formula; symmetry; case; method; remark; result
α-cristobalite SiO2(101) surface with 4.9 single silanol groups per nm²; -; "O atom (bonded to C and Al; accepting an H bond from O; one of 2 alike) of intact adsorbed Al(OiPr)3, coverage 0.61 per nm²"; r2SCAN+rVV10; -; "length of the O–C bond 1.44 Å; length of the O–Al bond 1.73 Å; H···A hydrogen-bond length (accepted from O) 1.79 Å; perpendicular height above the outermost heavy atom of the adsorbate-free substrate 1.3 Å"
4H-SiC; -; O–N defect pair (O(i)–N(C)), 4H polytype, charge +1, Cs symmetry; r²SCAN; -; "O–C bond length at the defect 1.421 Å; average N–Si bond length over 3 bonds to the defect N 1.843 Å; total magnetic moment (spin contribution) 0 μ_B"
hydroxylated monoclinic HfO2(001), with 7.6 bridging OH per nm²; -; "O atom (in C5H7O2; bonded to C; accepting 2 H bonds from O) of reacted acetylacetone (enol) (split into C5H7O2 (on Hf) and H (on O)), coverage 0.95 per nm²"; r2SCAN+rVV10; other products may be lower; "length of the O–C bond 1.26 Å; shortest H···acceptor distance among hydrogen bonds accepted from O 1.60 Å; perpendicular height above the outermost heavy atom of the adsorbate-free substrate 2.1 Å"
Si(100)-(2×1), with one H on each dimer atom; -; "O atom (in C2H4O2; bonded to C, and to Si of the surface) of reacted acetic acid (inserted into a surface Si-Si bond), coverage 0.85 per nm²"; r2SCAN+rVV10; other products may be lower; "length of the O–C bond 1.41 Å; O(adsorbate)-Si(surface) bond distance 1.66 Å; perpendicular height above the outermost heavy atom of the adsorbate-free substrate 1.2 Å"
bare Mo(110); -; "O atom (bonded to C; one of 3 alike) of intact adsorbed W(CO)6, coverage 0.89 per nm²"; r2SCAN+rVV10; partly dissociated, with a bond stretched by over 18%; "length of the O–C bond 1.14 Å; perpendicular height above the outermost heavy atom of the adsorbate-free substrate 4.3 Å"
bare Cu(111); -; O atom (bonded to C and Si) of intact adsorbed Si(nPr)(OMe)3, coverage 0.67 per nm²; r2SCAN+rVV10; -; "length of the O–C bond 1.43 Å; length of the O–Si bond 1.62 Å; perpendicular height above the outermost heavy atom of the adsorbate-free substrate 4.4 Å"
Si0.5Ge0.5(100)-(2×1), with one H on each dimer atom; -; "O atom (in C5H3F6O2; bonded to C, and to Si of the surface; accepting an H bond from O) of reacted hexafluoroacetylacetone (enol) (turned into C5H3F6O2 (with H from the slab, on Si)), coverage 0.82 per nm²"; r2SCAN+rVV10; "one random arrangement of the alloy; other products may be lower"; "length of the O–C bond 1.42 Å; O(adsorbate)-Si(surface) bond distance 1.68 Å; H···A hydrogen-bond length (accepted from O) 1.83 Å; perpendicular height above the outermost heavy atom of the adsorbate-free substrate 1.5 Å"
beta-Si3N4; P63/m; C on N's site next to interstitial O, charge +2, C1 symmetry; RPBE at r2SCAN's lattice; -; O–C bond length at the defect 1.387 Å
gaseous diethoxy(methyl)silane (SiHMe(OEt)2); -; "O atom (bonded to C and Si; one of 2 alike), isolated molecule"; r2SCAN+rVV10; -; "length of the O–C bond 1.43 Å; length of the O–Si bond 1.64 Å"
clean (111) surface of iridium; -; O atom (bonded to C) of intact adsorbed CoCp(CO)2, coverage 0.98 per nm²; r2SCAN+rVV10; "partly dissociated, with a bond stretched by over 18%; at best metastable, as a reacted form is lower"; "length of the O–C bond 1.17 Å; perpendicular height above the outermost heavy atom of the adsorbate-free substrate 2.9 Å"
clean (111) surface of rhodium; -; "O atom (in CO; bonded to C) of the adsorbed product of the step CoCp(CO)2 → Co(C5H5)(CO)* + CO*, coverage 1.01 per nm²"; r2SCAN+rVV10; the product may have lower forms; "length of the O–C bond 1.19 Å; perpendicular height above the outermost heavy atom of the adsorbate-free substrate 2.6 Å"
gaseous bis(acetylacetonato)palladium (Pd(acac)2); -; "O atom (bonded to C and Pd; one of 4 alike), isolated molecule"; r2SCAN+rVV10; -; "length of the O–C bond 1.27 Å; length of the O–Pd bond 1.98 Å"
bare Ru(0001); -; "O atom (in CHO2; bonded to C, and to Ru of the surface) of reacted HCOOH (split into CHO2 (on Ru) and H (on Ru)), coverage 0.99 per nm²"; r2SCAN+rVV10; other products may be lower; "length of the O–C bond 1.26 Å; O(adsorbate)-Ru(surface) bond distance 2.16 Å; perpendicular height above the outermost heavy atom of the adsorbate-free substrate 2.1 Å"
clean (110) surface of tungsten; -; "O atom (in C5O5W; bonded to C; one of 3 alike) of the adsorbed product of the step W(CO)6 → W(CO)5* + CO*, coverage 0.88 per nm²"; r2SCAN+rVV10; the product may have lower forms; "length of the O–C bond 1.14 Å; perpendicular height above the outermost heavy atom of the adsorbate-free substrate 3.9 Å"
amorphous Si2N2O with 1.7 NH2, 3.4 OH and 3.4 NH per nm²; -; "O atom (in C2H4O; bonded to C, and to Si of the surface) of reacted MeCHO (turned into C2H6NO (with NH2 from the slab, on Si)), coverage 0.85 per nm²"; r2SCAN+rVV10; "one small patch, and a learned potential made the glass; the surface is metastable, as it has a lower form; other products may be lower"; "length of the O–C bond 1.42 Å; O(adsorbate)-Si(surface) bond distance 1.62 Å; perpendicular height above the outermost heavy atom of the adsorbate-free substrate -0.5 Å"
am-InGaZnO4 with a surface OH concentration of 6.9 per nm²; -; O atom (bonded to C, and to Ga of the surface) of intact adsorbed acetic acid, coverage 0.86 per nm²; r2SCAN+rVV10; "one small patch, and a learned potential made the glass; the surface is metastable, as it has a lower form"; "length of the O–C bond 1.25 Å; O(adsorbate)-Ga(surface) bond distance 2.17 Å; perpendicular height above the outermost heavy atom of the adsorbate-free substrate -0.2 Å"
bare β-Ga2O3(010); -; "O atom (in C5HF6O2; bonded to C; accepting an H bond from O) of reacted hexafluoroacetylacetone (enol) (split into C5HF6O2 (on Ga and O) and H (on O)), coverage 0.73 per nm²"; r2SCAN+rVV10; "the surface is metastable, as it has a lower form; other products may be lower"; "length of the O–C bond 1.22 Å; H···A hydrogen-bond length (accepted from O) 1.69 Å; perpendicular height above the outermost heavy atom of the adsorbate-free substrate 2.3 Å"
hydroxyl-terminated α-Al2O3(0001) at a bridging OH coverage of 15.3 nm⁻²; -; O atom (bonded to C and Hf) of intact adsorbed Hf(OMe)4, coverage 0.73 per nm²; r2SCAN+rVV10; -; "length of the O–C bond 1.40 Å; length of the O–Hf bond 1.99 Å; perpendicular height above the outermost heavy atom of the adsorbate-free substrate 3.9 Å"
bare (110) face of NiAl; -; "O atom (bonded to C; one of 2 alike) of intact adsorbed CoCp(CO)2, coverage 1.08 per nm²"; r2SCAN+rVV10; -; "length of the O–C bond 1.18 Å; perpendicular height above the outermost heavy atom of the adsorbate-free substrate 2.6 Å"
gaseous acetaldehyde (MeCHO); -; O atom (bonded to C), isolated molecule; r2SCAN+rVV10; -; length of the O–C bond 1.20 Å
gaseous bis(acetylacetonato)zinc (Zn(acac)2); -; "O atom (bonded to C and Zn; one of 4 alike), isolated molecule"; r2SCAN+rVV10; -; "length of the O–C bond 1.27 Å; length of the O–Zn bond 1.93 Å"
hydroxylated monoclinic ZrO2 (-111) facet with 4.5 μ-OH groups per nm²; -; O atom (bonded to C, and to Zr of the surface) of intact adsorbed Mo(CO)6, coverage 0.75 per nm²; r2SCAN+rVV10; -; "length of the O–C bond 1.15 Å; O(adsorbate)-Zr(surface) bond distance 2.61 Å; perpendicular height above the outermost heavy atom of the adsorbate-free substrate 0.9 Å"
structurally distorted (100)-oriented cubic TaN with a bare surface; -; O atom (bonded to C, and to Ta of the surface) of intact adsorbed acetic acid, coverage 0.65 per nm²; r2SCAN+rVV10; "the thin slab distorts; the surface is metastable, as it has a lower form; at best metastable, as a reacted form is lower"; "length of the O–C bond 1.34 Å; O(adsorbate)-Ta(surface) bond distance 2.08 Å; perpendicular height above the outermost heavy atom of the adsorbate-free substrate 1.5 Å"
gaseous tetrakis(tert-butoxo)zirconium (Zr(OtBu)4); -; "O atom (bonded to C and Zr; one of 4 alike), isolated molecule"; r2SCAN+rVV10; -; "length of the O–C bond 1.41 Å; length of the O–Zr bond 1.94 Å"